Calculated properties

formula & system & functional & remark & result \\
\hline
amorphous indium gallium zinc oxide with an atomic ratio of In:Ga:Zn = 1:4:1 & O atom (bonded to 1 In and 2 Ga at 1.85 to 2.14 Å), defect-free, quenched sample 1 & r2SCAN with semicore states & such values missed their lab check; a learned potential made the glass & ¹⁷O quadrupolar coupling constant C_Q 5.82 MHz \\
amorphous indium gallium zinc oxide with an atomic ratio of In:Ga:Zn = 3:1:2 & O atom (bonded to 3 Ga at 1.86 to 1.93 Å), defect-free, quenched sample 3 & LAK on r2SCAN geometries & such values missed their lab check; a learned potential made the glass & ¹⁷O quadrupolar coupling constant C_Q 5.73 MHz \\
amorphous InGaZnO$_4$ with a low mass density of 5.24 g cm⁻³ & O atom (bonded to 1 In, 1 Ga and 1 Zn; 2.78 Å from the defect) at an O vacancy holding one H (charge +1; as H on metal; the missing O was bonded to 1 Ga and 2 Zn; nearest metals Ga at 1.6 Å, Zn at 2.0 Å, Zn at 2.1 Å, Zn at 3.4 Å and Ga at 3.6 Å) & DFT-r2SCAN & such values missed their lab check; a learned potential made the glass & ¹⁷O quadrupolar coupling constant C_Q 5.27 MHz; electric-field-gradient (EFG) asymmetry η 0.38 \\
amorphous indium gallium zinc oxide with an atomic ratio of In:Ga:Zn = 3:1:1 & O atom (neighbours In at 2.03 Å (which has 5 O), In at 2.04 Å (4 O), In at 2.15 Å (6 O); 2.81 Å from the defect) at an O vacancy holding one H (charge -1; as H on metal; the missing O was bonded to 3 In and 1 Ga; nearest metals Ga at 1.7 Å, In at 2.4 Å, In at 2.6 Å, In at 2.9 Å and In at 3.4 Å) & HSE06 on r2SCAN geometries & such values missed their lab check; a learned potential made the glass; it may ionize in a larger cell; metals trap two of the electrons, and in HSE06 such forms are almost never as stable as charge +1; includes a lasting rearrangement of the glass; the sign means little, as η is near 1 & ¹⁷O quadrupolar coupling constant C_Q -3.23 MHz; electric-field-gradient (EFG) asymmetry η 0.98 \\
amorphous indium gallium zinc oxide with an atomic ratio of In:Ga:Zn = 1:3:2 & O atom (bonded to 1 In, 1 Ga and 1 Zn; 2.99 Å from the defect) at an O vacancy (charge 0; the missing O was bonded to 2 In, 1 Ga and 1 Zn; nearest metals In at 1.4 Å, Ga at 1.6 Å, In at 2.5 Å, Zn at 2.6 Å and Ga at 3.7 Å) & LAK on r2SCAN geometries & such values missed their lab check; a learned potential made the glass & ¹⁷O quadrupolar coupling constant C_Q 5.00 MHz \\
amorphous indium gallium zinc oxide with an atomic ratio of In:Ga:Zn = 10:1:1 & O atom (bonded to 4 In; 3.29 Å from the defect) at an O vacancy (charge 0; the missing O was bonded to 4 In; nearest metals In at 1.9 Å, In at 2.1 Å, In at 2.3 Å, In at 2.3 Å and In at 3.4 Å) & HSE06 on r2SCAN geometries & such values missed their lab check; a learned potential made the glass & ¹⁷O quadrupolar coupling constant C_Q -1.63 MHz \\
amorphous indium gallium zinc oxide with an atomic ratio of In:Ga:Zn = 5:1:3 & O atom (bonded to 3 In and 1 Zn; 3.07 Å from the defect) at interstitial H (charge -1; as a hydroxyl; nearest metals In at 2.5 Å, In at 2.6 Å, In at 2.6 Å, In at 2.7 Å and Zn at 3.4 Å) & LAK on r2SCAN geometries & such values missed their lab check; a learned potential made the glass; it may ionize in a larger cell; metals trap two of the electrons, and in HSE06 such forms are almost never as stable as charge +1; includes a lasting rearrangement of the glass & ¹⁷O quadrupolar coupling constant C_Q 1.77 MHz \\
amorphous indium gallium zinc oxide with an atomic ratio of In:Ga:Zn = 1:1:2 & O atom (of a hydroxyl; neighbours Zn at 2.03 Å (which has 4 O), Zn at 2.17 Å (3 O), In at 2.22 Å (6 O); H at 0.971 Å; 0.97 Å from the defect) at interstitial H (charge -1; as a hydroxyl; nearest metals Zn at 2.3 Å, Zn at 2.4 Å, In at 2.5 Å, Zn at 2.8 Å and Zn at 3.1 Å) & HSE06 on r2SCAN geometries & such values missed their lab check; a learned potential made the glass; metals trap two of the electrons, and in HSE06 such forms are almost never as stable as charge +1 & ¹⁷O quadrupolar coupling constant C_Q -5.83 MHz; electric-field-gradient (EFG) asymmetry η 0.44 \\
amorphous indium gallium zinc oxide with an atomic ratio of In:Ga:Zn = 2:1:3 & O atom (bonded to 2 In and 2 Zn; 3.13 Å from the defect) at interstitial H (charge +1; as a hydroxyl; nearest metals Zn at 2.5 Å, Zn at 2.5 Å, In at 2.7 Å, Zn at 2.7 Å and In at 3.0 Å) & DFT-r2SCAN & such values missed their lab check; a learned potential made the glass; the sign means little, as η is near 1 & ¹⁷O quadrupolar coupling constant C_Q 1.16 MHz; electric-field-gradient (EFG) asymmetry η 0.98 \\
amorphous indium-gallium oxide (1:2 In:Ga) & O atom (bonded to 1 In and 2 Ga; 3.78 Å from the defect) at interstitial H (charge -1; as a hydroxyl; nearest metals In at 2.6 Å, In at 2.8 Å, Ga at 2.9 Å, Ga at 3.0 Å and Ga at 3.4 Å) & DFT-r2SCAN & such values missed their lab check; a learned potential made the glass; metals trap two of the electrons, and in HSE06 such forms are almost never as stable as charge +1 & ¹⁷O quadrupolar coupling constant C_Q 3.16 MHz; electric-field-gradient (EFG) asymmetry η 0.14 \\
amorphous In-Ga-Zn oxide (In:Ga:Zn = 1:3:6) & O atom (bonded to 1 Ga and 2 Zn; 3.01 Å from the defect) at an O vacancy (charge +2; the missing O was bonded to 1 Ga and 2 Zn; nearest metals Ga at 1.8 Å, Zn at 2.6 Å, Zn at 3.0 Å, Zn at 3.3 Å and Zn at 3.5 Å) & LAK on r2SCAN geometries & such values missed their lab check; a learned potential made the glass; includes a lasting rearrangement of the glass & ¹⁷O quadrupolar coupling constant C_Q 4.73 MHz \\
amorphous In-Ga oxide (In:Ga = 2:1) & O atom (bonded to 3 In and 1 Ga at 1.93 to 2.45 Å), defect-free, quenched sample 2 & HSE06 on r2SCAN geometries & such values missed their lab check; a learned potential made the glass & ¹⁷O quadrupolar coupling constant C_Q 3.61 MHz \\
amorphous indium gallium zinc oxide with an atomic ratio of In:Ga:Zn = 2:1:1 & O atom (bonded to 2 In and 1 Ga at 1.89 to 2.08 Å), defect-free, quenched sample 6 & HSE06 on r2SCAN geometries & such values missed their lab check; a learned potential made the glass & ¹⁷O quadrupolar coupling constant C_Q 4.27 MHz \\
amorphous indium-gallium oxide (1:5 In:Ga) & O atom (bonded to 1 In and 2 Ga at 1.83 to 2.18 Å), defect-free, quenched sample 1 & HSE06 on r2SCAN geometries & such values missed their lab check; a learned potential made the glass & ¹⁷O quadrupolar coupling constant C_Q 3.94 MHz \\
amorphous indium gallium zinc oxide with an atomic ratio of In:Ga:Zn = 1:2:1 & O atom (bonded to 2 In and 1 Ga; 2.72 Å from the defect) at an O vacancy (charge +2; the missing O was bonded to 1 In and 2 Ga; nearest metals Ga at 2.1 Å, In at 2.4 Å, Ga at 2.5 Å, Ga at 3.2 Å and Ga at 3.4 Å) & DFT-r2SCAN & such values missed their lab check; a learned potential made the glass & ¹⁷O quadrupolar coupling constant C_Q 5.83 MHz; electric-field-gradient (EFG) asymmetry η 0.62 \\
amorphous gallium-zinc oxide (5:1 Ga:Zn) & O atom (bonded to 2 Ga and 1 Zn; 3.06 Å from the defect) at interstitial H (charge -1; as H on metal; nearest metals Ga at 1.5 Å, Ga at 1.8 Å, Ga at 3.0 Å, Ga at 3.1 Å and Ga at 3.2 Å) & DFT-r2SCAN & such values missed their lab check; a learned potential made the glass; usually not the lowest form at this charge & ¹⁷O quadrupolar coupling constant C_Q -4.70 MHz; electric-field-gradient (EFG) asymmetry η 0.62 \\